We ran r²SCAN+rVV10 on Hg2TeO4 (space group C2/c) and found that its number of 2p electrons per oxygen atom in filled states is 5.0 and its occupied O 2p band center relative to the valence band maximum is -3.03 eV.
We ran r2SCAN on trigonal Sn<sub>2</sub>Pt<sub>2</sub>AcLi (space group P-3m1) and found that its number of 6d electrons per actinium atom in filled states is 2.1, its barycentre of the filled part of the Ac 6d band referenced to the Fermi energy is -2.58 eV, its number of 5f electrons per actinium atom in filled states is 0.4, its barycentre of the filled part of the Ac 5f band referenced to the Fermi energy is -2.73 eV, its number of 5d electrons per platinum atom in filled states is 9.1 and its barycentre of the filled part of the Pt 5d band referenced to the Fermi energy is -3.38 eV.
When tetragonal SnPd<sub>4</sub>Sr<sub>2</sub>Si<sub>3</sub> (space group P-4m2) is calculated with r2SCAN, the number of 3p electrons per silicon atom in filled states is 3.0 and the barycentre of the filled part of the Si 3p band referenced to the Fermi energy is -3.09 eV.
When tetragonal SnIn<sub>2</sub>Zn (space group P4/mmm) is calculated with r2SCAN, the number of 5s electrons per tin atom in filled states is 1.7, the barycentre of the filled part of the Sn 5s band referenced to the Fermi energy is -6.59 eV, the number of 5p electrons per tin atom in filled states is 2.6 and the barycentre of the filled part of the Sn 5p band referenced to the Fermi energy is -3.03 eV.